{"formula": "the reaction CH4* → CH3* + H* on Rh(111) precovered with 7.9 CH3 per nm²", "case": "1.01 nm² cell", "xc": "rev-vdW-DF2", "remark": "the barrier may be too high, as the path starts above the reactants' lowest state; the layer rearranges into a higher form than its reference, and a lower one may exist; the search may have missed a lower arrangement of the layer", "breaking C-H bond distance at the TS [Å]": 1.52, "magnitude of the imaginary frequency at the transition state in the rigid-slab approximation [1/cm]": 857, "net atomic Bader charges summed over the adsorbate in the transition state [e]": -0.04, "ZPE correction to the forward barrier [eV]": -0.10}
{"formula": "reaction Mo(N(CH3)2)4* → Mo(CH3NCH2)(N(CH3)2)3* + H* on Mo(110) precovered with 9.1 NH per nm²", "case": "1.75 nm² cell", "xc": "rev-vdW-DF2", "remark": "the layer rearranges into a higher form than its reference, and a lower one may exist", "breaking C-H bond distance at the TS [Å]": 1.44, "magnitude of the imaginary frequency at the transition state in the rigid-slab approximation [1/cm]": 1006, "net atomic Bader charges summed over the adsorbate in the transition state [e]": -0.83, "ZPE correction to the forward barrier [eV]": -0.14}
{"formula": "the reaction CH2CNHCH* → CH2CNHC* + H* on Ru(0001)", "xc": "rev-vdW-DF2", "breaking C-H bond distance at the TS [Å]": 1.46, "magnitude of the imaginary frequency at the transition state in the rigid-slab approximation [1/cm]": 731, "net atomic Bader charges summed over the adsorbate in the transition state [e]": -0.78, "ZPE correction to the forward barrier [eV]": -0.14}
{"formula": "reaction Ir(chd)* → Ir(cyclo[CH2CHCHCHCHCH])* + H* on Ir(211)", "case": "chd: 1,3-cyclohexadiene", "xc": "rev-vdW-DF2", "remark": "the barrier may be far too high, as the path may not begin at the reactant's lowest pose", "breaking C-H bond distance at the TS [Å]": 1.49, "magnitude of the imaginary frequency at the transition state in the rigid-slab approximation [1/cm]": 733, "net atomic Bader charges summed over the adsorbate in the transition state [e]": 0.17, "ZPE correction to the forward barrier [eV]": -0.09}
{"formula": "surface dissociation step CH3CCHCCH2* + * → CH2CCHCCH2* + H* on Al/Ni-terminated NiAl(110)", "xc": "rev-vdW-DF2", "breaking C-H bond distance at the TS [Å]": 1.71, "magnitude of the imaginary frequency at the transition state in the rigid-slab approximation [1/cm]": 763, "net atomic Bader charges summed over the adsorbate in the transition state [e]": -1.93, "ZPE correction to the forward barrier [eV]": -0.15}
{"formula": "surface dissociation step CH3CH* + * → CH2CH* + H* on Co/Si-terminated CoSi2(110)", "xc": "rev-vdW-DF2", "breaking C-H bond distance at the TS [Å]": 1.62, "magnitude of the imaginary frequency at the transition state in the rigid-slab approximation [1/cm]": 804, "net atomic Bader charges summed over the adsorbate in the transition state [e]": -0.87, "ZPE correction to the forward barrier [eV]": -0.12}
{"formula": "CH2C(N)CH2O(ads) → CH2C(N)CHO(ads) + H(ads) on the Cu(111) surface", "xc": "rev-vdW-DF2", "breaking C-H bond distance at the TS [Å]": 1.58, "magnitude of the imaginary frequency at the transition state in the rigid-slab approximation [1/cm]": 842, "net atomic Bader charges summed over the adsorbate in the transition state [e]": -1.27, "ZPE correction to the forward barrier [eV]": -0.20}
{"formula": "HfSi(210) surface reaction CH2NH* → CHNH* + H* (Si-terminated slab, cell edges b < c < a)", "xc": "rev-vdW-DF2", "breaking C-H bond distance at the TS [Å]": 1.65, "magnitude of the imaginary frequency at the transition state in the rigid-slab approximation [1/cm]": 955, "net atomic Bader charges summed over the adsorbate in the transition state [e]": -1.48, "ZPE correction to the forward barrier [eV]": -0.16}
{"formula": "CH3C(C)CH3(ads) → CH3C(C)CH2(ads) + H(ads) on the W(110) surface", "xc": "rev-vdW-DF2", "breaking C-H bond distance at the TS [Å]": 1.44, "magnitude of the imaginary frequency at the transition state in the rigid-slab approximation [1/cm]": 877, "net atomic Bader charges summed over the adsorbate in the transition state [e]": -1.16, "ZPE correction to the forward barrier [eV]": -0.13}
{"formula": "reaction Co(Cp)* → Co(cyclo[CCHCHCHCH])* + H* on Co(0001)", "xc": "rev-vdW-DF2", "breaking C-H bond distance at the TS [Å]": 1.68, "magnitude of the imaginary frequency at the transition state in the rigid-slab approximation [1/cm]": 836, "net atomic Bader charges summed over the adsorbate in the transition state [e]": -0.42, "ZPE correction to the forward barrier [eV]": -0.25}
{"formula": "surface decomposition of Ta(C2H5)Br4* to Ta(C2H4)Br4* + H* on the Al termination of Al3Ta(110)", "xc": "rev-vdW-DF2", "remark": "the barrier may be too low, as DFT didn't follow the whole path", "breaking C-H bond distance at the TS [Å]": 1.57, "magnitude of the imaginary frequency at the transition state in the rigid-slab approximation [1/cm]": 796, "net atomic Bader charges summed over the adsorbate in the transition state [e]": -2.00, "ZPE correction to the forward barrier [eV]": -0.11}